First-principles data

Task: estimate the PBEsol result for monoclinic (P21/c) HfO2 with Ga on 9.38% of the cation sites and V on 9.38% of the cation sites (stress-free, one quasi-random Hf26Ga3V3O64 cell).
Answer: mean static relative permittivity at constant strain 21.7, lowest principal low-frequency permittivity at constant strain, electronic plus ionic 16.8, intermediate principal static κ at fixed strain 23.0 and maximum principal static dielectric constant, strain-clamped 25.4

Task: estimate the r2SCAN result for monoclinic ZrO2, space group P21/c, with Mg on 6.25% and W on 6.25% of cation sites (no applied stress, one SQS realization with cell contents Zr28Mg2W2O64).
Answer: mean static relative permittivity at constant strain 21.2, lowest principal low-frequency permittivity at constant strain, electronic plus ionic 17.1, intermediate principal static κ at fixed strain 22.4 and maximum principal static dielectric constant, strain-clamped 24.0

Task: estimate the LDA result for Zn/W co-doped tetragonal Hf0.5Zr0.5O2 (P42/nmc) with 6.25% Zn and 6.25% W on the cation sites (no applied stress, one SQS realization with cell contents Hf14Zr14Zn2W2O64) (remark: the same calculation in r2SCAN+rVV10 missed its lab check; the tetragonal cell is distorted, and is tetragonal only on average; the cell is held, and may deform if free; linear only in small fields; functionals disagree widely).
Answer: mean static relative permittivity at constant strain 67.3, lowest principal low-frequency permittivity at constant strain, electronic plus ionic 20.2, intermediate principal static κ at fixed strain 66.4 and maximum principal static dielectric constant, strain-clamped 115.3

Task: estimate the HSE06 result for monoclinic (P21/c) HfO2 with La on 6.25% of the cation sites and W on 3.12% of the cation sites (stress-free, one quasi-random Hf29La2WO64 cell).
Answer: mean static relative permittivity at constant strain 19.0, lowest principal low-frequency permittivity at constant strain, electronic plus ionic 15.4, intermediate principal static κ at fixed strain 19.5 and maximum principal static dielectric constant, strain-clamped 22.2

Task: estimate the r2SCAN+rVV10 result for La/P co-doped tetragonal HfO2 (P42/nmc) with 6.25% La and 6.25% P on the cation sites (no applied stress, one SQS realization with cell contents Hf28La2P2O64) (remark: this method missed its lab check; the tetragonal cell is distorted, and is tetragonal only on average; the cell is held, and may deform if free; functionals disagree widely).
Answer: mean static relative permittivity at constant strain 59.2, lowest principal low-frequency permittivity at constant strain, electronic plus ionic 24.5, intermediate principal static κ at fixed strain 60.1 and maximum principal static dielectric constant, strain-clamped 93.0

Task: estimate the r2SCAN+rVV10 with PBEsol's Born charges and ε∞ result for perovskite BaZrO3 with 1 Ga_Zr and 1 Nb_Zr substitutions in 8 formula units (lowest-energy arrangement found, stress-free, space group C2/m, pseudocubic axes with a ≤ b ≤ c, single domain at 0 K, clamped strain) (remark: this method missed its lab check; its symmetry isn't settled; its force constants are noisier than usual).
Answer: directionally averaged static relative permittivity εr 58.5, εs along a 54.5, b-axis static dielectric constant 54.5 and static dielectric constant along c 66.6

Task: estimate the r2SCAN result for polar orthorhombic HfO2 (Pca2₁) with N on 3.12% of anion sites, charge-compensated by vacancies on 1.56% of O sites ((001) thin film biaxially strained by 0%, Hf32O61N2 simulation cell) (remark: not checked against measurements).
Answer: mean static relative permittivity at constant strain 21.4, εzz^S (static, z along the film normal) 22.2, ⟨ε∞⟩ 4.78, static relative permittivity εr along the long axis a at constant strain 19.3, static relative permittivity εr along the b axis at constant strain 22.7 and εcc(0) at fixed strain, c being the polar axis 22.2

Q: What does r2SCAN give for tetragonal (P42/nmc) Hf0.75Zr0.25O2 with Gd on 6.25% of the cation sites and compensating vacancies on 1.56% of the O sites (stress-free, one quasi-random Hf23Zr7Gd2O63 cell) (remark: the same calculation in r2SCAN+rVV10 missed its lab check)?
A: The mean static relative permittivity at constant strain is 61.9, the lowest principal low-frequency permittivity at constant strain, electronic plus ionic is 20.7, the intermediate principal static κ at fixed strain is 71.7 and the maximum principal static dielectric constant, strain-clamped is 93.4.